DFT results

1. amorphous SiO2 with 4.1 OH per nm², reaction O-H* + RuCpEt(CO)2 → O-Ru(C5H5)(CO)2* + C2H6 (RuCpEt(CO)2 = dicarbonyl(cyclopentadienyl)(ethyl)ruthenium), 1.45 nm² cell, gas at 10 Pa: transition-state theory on rev-vdW-DF2//r2SCAN+rVV10 (remark: this method missed its lab check on sticking probabilities; an approximate top, which may be no true saddle; one patch of a glass that a learned potential made; the slab has a lower form) log10 of the net rate per site in s⁻¹, ignoring competing reactions (150 °C) -2.5, log10 of the net rate per site in s⁻¹, ignoring competing reactions (250 °C) -2.2, log10 of the net rate per site in s⁻¹, ignoring competing reactions (350 °C) -2.0, log10 of the net rate per site in s⁻¹, ignoring competing reactions (450 °C) -1.9
2. the gas-phase reaction SnCl3(SH) → SnCl3 + SH: r2SCAN-D4//PBE0-D3(BJ) (remark: not checked against measurements) bond dissociation enthalpy at 298 K 267.1 kJ/mol
3. underdense amorphous InGaZnO4 of density 5.24 g/cm³, O atom (bonded to 1 In, 2 Ga and 1 Zn; 3.91 Å from the defect) at an O vacancy (charge 0; the missing O was bonded to 2 In and 2 Zn; nearest metals In at 2.1 Å, In at 2.1 Å, Zn at 2.5 Å, Zn at 2.6 Å and Ga at 3.7 Å): r2SCAN (remark: not checked against measurements; a learned potential made the glass; includes a lasting rearrangement of the glass; with the core hole its sign may differ) initial-state O 1s binding-energy shift (relative to its element's mean in the defect-free film) 0.29 eV, initial-state O 1s binding-energy shift (relative to the same atom without the defect) -0.47 eV
4. the aqueous oxidation of the Si-Si bond of SiH-Si at a corner of a ten-atom cage cut from silicon and capped with H, as on a (111) face (a cluster model of silicon) by peracetic acid, 3 further explicit waters, etchant at 1 mol/L, one-step oxidation: B3LYP-D4/C-PCM (remark: this method missed its lab check) Gibbs energy rise at 25 °C (between the two points that set ωB97M-V's barrier) 114.0 kJ/mol
5. Al2O3 (R-3c), corundum-type, isotropic in-plane tensile strain in (11-20), zero stress normal to the plane: RPBE (remark: not checked against measurements; in r2SCAN an instability sets in before the peak) ideal biaxial strength (first peak of the true stress) 26.8 GPa, engineering biaxial strain at the peak stress 12 %
6. OH(ads) on O-precovered Rh(111) with an O areal density of 6.0 × 10^14 cm⁻², surface cell area 1.01 nm²: r2SCAN+rVV10//rev-vdW-DF2 (remark: the same calculation in rev-vdW-DF2 missed its lab check on clean surfaces; the slab's lower magnetic state isn't used) formation energy (against H2O(g) and H2(g)) 0.27 eV, change in adsorption energy from the clean surface (positive if weaker) 0.46 eV
7. gas-phase electron-impact dissociative ionization e + Co(CO)3(NO) → Co(CO)3⁺ + NO + 2e: PBE0-D3(BJ)//ωB97X-D3(BJ) (remark: not checked against measurements) thermochemical threshold energy at 0 K 9.04 eV
8. W(110)/a-HfO2/W(110) stack with 6.2 extra O atoms per nm², model's only W atom bonded to eight W and three O in the electrode in a stack: PBEsol on r2SCAN geometries (remark: atoms' shifts narrowly missed their lab check; one small model of the interface; the stack has a lower, rebuilt form) initial-state W 4f binding-energy shift (relative to the mean line inside the electrode) 0.79 eV
9. CH3CC* + O* → CH2CC* + OH* step on the (321) surface of Mo: harmonic transition-state theory on rev-vdW-DF2 (remark: this method missed its lab check on barriers) log10 of the forward rate constant in s⁻¹ (200 °C, per site at unit coverages) -1.3, log10 of the forward rate constant in s⁻¹ (300 °C, per site at unit coverages) 1.1, log10 of the forward rate constant in s⁻¹ (400 °C, per site at unit coverages) 2.8, log10 of the backward rate constant in s⁻¹ (300 °C, per site at unit coverages) 5.6
10. one Li atom on free-standing monolayer 1H-MoTe2 with one Mo vacancy, at the transition state for passing through: r2SCAN+rVV10 distance from the sheet's mid-plane 1.95 Å, Bader charge of Li 0.85 e, Hirshfeld moment of Li 0.03 μB, net spin moment 3 μB, shortest Li-Te distance 2.45 Å, deformation energy of the sheet 0.97 eV
11. gas-phase reaction ZnI2 → ZnI + I: a collision-limit estimate on PBE0-D3(BJ) (remark: not checked against measurements) log10 of an upper bound on the high-pressure rate constant in s⁻¹ (200 °C) -16.6, log10 of an upper bound on the high-pressure rate constant in s⁻¹ (300 °C) -10.7, log10 of an upper bound on the high-pressure rate constant in s⁻¹ (400 °C) -6.6
12. surface reaction Co(CH2CHCH2)(CO)2_ads → Co(CH2CHCH2)(CO)_ads + CO_ads at the Al/Co-terminated (110) surface of CoAl: harmonic transition-state theory on r2SCAN+rVV10//rev-vdW-DF2 (remark: the same calculation in rev-vdW-DF2 missed its lab check on barriers; the energy of spin polarization is rev-vdW-DF2's; may be too high, as its change with spin is borrowed; an earlier saddle may be higher; the slab's lower magnetic state isn't used) log10 of the forward rate constant in s⁻¹ (200 °C) 9.9, log10 of the forward rate constant in s⁻¹ (300 °C) 10.5, log10 of the forward rate constant in s⁻¹ (400 °C) 10.9, log10 of the backward rate constant in s⁻¹ (300 °C, per site at unit coverages) 8.0